Crystal  Case  Functional  Remark  X-ray absorption onset E_onset at the O K edge (0.25 Mb criterion) [eV]  Centre of gravity of the oxygen K-edge X-ray absorption spectrum over 528–548 eV [eV]  Position of the 1st of 2 absorption peaks at the O K edge [eV]  O K-edge absorption peak energy (2nd of 2 peaks) [eV]
a-InGaZnO4 obtained at a quenching rate of 270 K ps⁻¹  O atom (neighbours Zn at 2.00 Å (which has 4 O), In at 2.10 Å (6 O), In at 2.22 Å (6 O), In at 2.22 Å (6 O)), defect-free, melt-quenched sample 6, broadened by 1 eV, energy scale aligned to the experimental peak of ZnO  r2SCAN with half a core hole  such values missed their lab check; a learned potential made the glass  531.94  538.51  534.0  538.2
amorphous In-Ga mixed oxide with a molar In-to-Ga ratio of 1:5  O atom (neighbours Ga at 1.78 Å (which has 4 O), Ga at 1.79 Å (4 O); 3.26 Å from the defect) at an O vacancy (charge 0; the missing O was bonded to 1 In and 2 Ga; nearest metals Ga at 1.4 Å, In at 2.0 Å, Ga at 2.7 Å, Ga at 2.9 Å and Ga at 3.3 Å), broadening of 1 eV, energy axis shifted so the ZnO peak matches experiment  r2SCAN with a full core hole  such values missed their lab check; a learned potential made the glass  531.38  538.61  534.8  541.8